YCuZnGe2 [I-4m2] by r2SCAN → Fermi-level DOS projected onto Y 4d orbitals (per eV per Y atom) 1.00, Fermi-level DOS projected onto Cu 3d orbitals (per eV per Cu atom) 0.15, Fermi-level DOS projected onto Zn 3d orbitals (per eV per Zn atom) 0.019, Fermi-level DOS projected onto Ge 4s orbitals (per eV per Ge atom) 0.14, Fermi-level DOS projected onto Ge 4p orbitals (per eV per Ge atom) 0.31
SrY5Bi6 [C2/m] by r²SCAN+rVV10 → Fermi-level DOS projected onto Sr 4d orbitals (per eV per Sr atom) 0.13, Fermi-level DOS projected onto Y 4d orbitals (per eV per Y atom) 0.14, Fermi-level DOS projected onto Bi 6s orbitals (per eV per Bi atom) 0.002, Fermi-level DOS projected onto Bi 6p orbitals (per eV per Bi atom) 0.28
Ba3RhAg [P21/m] by r2SCAN → Fermi-level DOS projected onto Ba 5d orbitals (per eV per Ba atom) 0.60, Fermi-level DOS projected onto Rh 4d orbitals (per eV per Rh atom) 0.58, Fermi-level DOS projected onto Ag 4d orbitals (per eV per Ag atom) 0.019
Zr4Pd2N [Fd-3m] by r2SCAN → Fermi-level DOS projected onto Zr 4d orbitals (per eV per Zr atom) 0.83, Fermi-level DOS projected onto Pd 4d orbitals (per eV per Pd atom) 0.25, Fermi-level DOS projected onto N 2p orbitals (per eV per N atom) 0.019
monoclinic VTe3 [P21/m] by r²SCAN+rVV10 → Fermi-level DOS projected onto V 3d orbitals (per eV per V atom) 0.86, Fermi-level DOS projected onto Te 5s orbitals (per eV per Te atom) 0.009, Fermi-level DOS projected onto Te 5p orbitals (per eV per Te atom) 0.28
orthorhombic Ba5RhBi2 [Pbam] by r²SCAN+rVV10 → Fermi-level DOS projected onto Ba 5d orbitals (per eV per Ba atom) 0.23, Fermi-level DOS projected onto Rh 4d orbitals (per eV per Rh atom) 0.093, Fermi-level DOS projected onto Bi 6s orbitals (per eV per Bi atom) 0.001, Fermi-level DOS projected onto Bi 6p orbitals (per eV per Bi atom) 0.026
orthorhombic Mn4GeAs3 [Pmm2] by r2SCAN → Fermi-level DOS projected onto Mn 3d orbitals (per eV per Mn atom) 0.43, Fermi-level DOS projected onto Ge 4s orbitals (per eV per Ge atom) 0.062, Fermi-level DOS projected onto Ge 4p orbitals (per eV per Ge atom) 0.26, Fermi-level DOS projected onto As 4s orbitals (per eV per As atom) 0.030, Fermi-level DOS projected onto As 4p orbitals (per eV per As atom) 0.29
orthorhombic Mg14AlSn [Amm2] by r2SCAN → Fermi-level DOS projected onto Al 3p orbitals (per eV per Al atom) 0.38, Fermi-level DOS projected onto Sn 5s orbitals (per eV per Sn atom) 0.045, Fermi-level DOS projected onto Sn 5p orbitals (per eV per Sn atom) 0.52
cubic Cu2PdAl [F-43m] by r2SCAN → Fermi-level DOS projected onto Cu 3d orbitals (per eV per Cu atom) 0.10, Fermi-level DOS projected onto Pd 4d orbitals (per eV per Pd atom) 0.21, Fermi-level DOS projected onto Al 3p orbitals (per eV per Al atom) 0.45
orthorhombic HfCoSi [Cmcm] by r2SCAN → Fermi-level DOS projected onto Hf 5d orbitals (per eV per Hf atom) 0.34, Fermi-level DOS projected onto Co 3d orbitals (per eV per Co atom) 0.55, Fermi-level DOS projected onto Si 3p orbitals (per eV per Si atom) 0.16
tetragonal Nb2NiCu [P4/mmm] by r2SCAN → Fermi-level DOS projected onto Nb 4d orbitals (per eV per Nb atom) 0.91, Fermi-level DOS projected onto Ni 3d orbitals (per eV per Ni atom) 0.69, Fermi-level DOS projected onto Cu 3d orbitals (per eV per Cu atom) 0.17
ZrSnSb [Fddd] by r2SCAN → Fermi-level DOS projected onto Zr 4d orbitals (per eV per Zr atom) 0.71, Fermi-level DOS projected onto Sn 5s orbitals (per eV per Sn atom) 0.014, Fermi-level DOS projected onto Sn 5p orbitals (per eV per Sn atom) 0.39, Fermi-level DOS projected onto Sb 5s orbitals (per eV per Sb atom) 0.014, Fermi-level DOS projected onto Sb 5p orbitals (per eV per Sb atom) 0.25